compound; space group; method; remark; direct optical absorption onset E_onset at 1 μm⁻¹ [eV]; calculated absorption edge offset above E_g [eV]; direct optical absorption onset E_onset at 10 μm⁻¹ [eV]; α at 589 nm (direct transitions only) [per μm]; photovoltaic efficiency limit of a 0.5 μm film from direct optical transitions [%]
Fr₂PbI₂Cl₂; I4/mmm, tetragonal; r²SCAN+rVV10 shifted to the HSE06 gap; -; 3.14; 0.01; 4.12; 0.00; 3.1
FeC₆N₆H₄; P2₁/c, monoclinic; r²SCAN+rVV10 shifted to the HSE06 gap; -; 6.25; 0.09; 6.35; 0.00; 0.0
Mg₂SiSe₄; I4̄2m, tetragonal; r²SCAN+rVV10 shifted to the HSE06 gap; -; 4.01; 0.24; 4.21; 0.00; 0.0
C₇H₆N₄O₂; P2₁/c, monoclinic; r²SCAN+rVV10 shifted to the HSE06 gap; -; 3.37; 0.02; 3.63; 0.00; 1.8
CdC₅ONH₅Cl₂; C2/c, monoclinic; r²SCAN+rVV10 shifted to the HSE06 gap; -; 5.13; 0.56; 5.17; 0.00; 0.0
copper metagermanate; P1̄, triclinic; r²SCAN shifted to the HSE06 gap; -; 3.97; 0.11; 4.35; 0.00; 0.0
Cs₃LaTm₂Se₆; C2/m, monoclinic; r²SCAN+rVV10 shifted to the HSE06 gap; 4f levels left out; 3.27; 0.57; 3.43; 0.00; 2.1
SrZn₂(AsO₄)₂; P2₁/c, monoclinic; r²SCAN shifted to the HSE06 gap; -; 5.45; 0.37; 6.00; 0.00; 0.0
Ra₂VCl₆; P2₁/c, monoclinic; r²SCAN+U+rVV10 shifted to the HSE06 gap; -; 4.61; 0.84; 6.91; 0.00; 0.0
KTlH₂Cl₄; I422, tetragonal; r²SCAN shifted to the HSE06 gap + SOC; -; 4.49; 0.06; 5.04; 0.00; 0.0
ytterbium orthotantalate; P2/c, monoclinic; r²SCAN shifted to the HSE06 gap; -; 4.63; 0.01; 5.39; 0.00; 0.0
(H₃O)UO₂(HSeO₃)(SeO₄); P2₁/c, monoclinic; r²SCAN+rVV10 shifted to the HSE06 gap; -; 4.52; 0.05; 4.77; 0.00; 0.0
C₈H₆ClN₃O; P1̄, triclinic; r²SCAN+rVV10 shifted to the HSE06 gap; -; 4.37; 0.09; 4.42; 0.00; 0.0
ytterbium thioaluminate; Cccm, orthorhombic; r²SCAN shifted to the HSE06 gap + SOC; -; 2.81; 0.05; 3.19; 0.00; 6.7
MgZn₂Br₆·6H₂O; Immm, orthorhombic; r²SCAN+rVV10 shifted to the HSE06 gap; -; 5.14; 0.05; 5.78; 0.00; 0.0
CoFeAlO₄; P4₁22, tetragonal; r²SCAN+U shifted to the HSE06 gap; -; 3.49; 0.93; 3.85; 0.00; 1.0